DFT results

r²SCAN run on TaRu8 (I4/mmm), +0.5% uniaxial strain along [001] finished: mean transverse strain = -0.165 %
GLLB-SC run on ordered PbS₀.₅Se₀.₅ (#99) finished: mean electron effective mass = 0.21 m_e